First-principles data

At the HSE12 level, Ni2PbO4 (space group Fd-3m, #227) (remark: doubtful) shows a calculated energy band gap of 1.4 eV. At the B1WC level, CsZnInBr2Cl4 (space group C2, #5) shows a calculated energy band gap of 4.5 eV.